Computed values

Q: What does r2SCAN ΔSCF on r2SCAN+rVV10 geometries give for an N atom (in C8H21HfN2O; bonded to 2 C and Hf, and to Hf of the surface) of the adsorbed product of the step O-Hf(NEt2)3* + H2O → O-Hf(NEt2)2(OH)* + HNEt2 (earlier: Hf(NEt2)4 binds at O-H and loses NEt2 as HNEt2) on hydroxylated (-111) surface of monoclinic HfO2 with 2.3 terminal and 2.3 bridging OH groups per nm² (adsorbed at a surface density of 0.76 × 10¹⁴ per cm²) (remark: not checked against measurements; the product may have lower forms)?
A: The N 1s binding-energy shift relative to gas-phase Hf(NEt2)4 (N bonded to 2 C and Hf) is 0.46 eV.